Simulation summary

A Zn atom (bonded to 3 O; 3.35 Å from the defect) at an O vacancy holding one H (charge -1; as H on metal; the missing O was bonded to 1 In, 1 Ga and 1 Zn; nearest metals Zn at 1.5 Å, Ga at 1.9 Å, In at 2.2 Å, Zn at 2.7 Å and In at 3.1 Å) in amorphous InGaZnO4 of low density (5.24 g/cm³) was studied in r2SCAN (remark: such values missed their lab check; a learned potential made the glass; metals trap two of the electrons, and in HSE06 such forms are almost never as stable as charge +1), where its ⁶⁷Zn NQCC (C_Q) equals 46.3 MHz and its asymmetry ηQ of the quadrupole coupling tensor equals 0.83.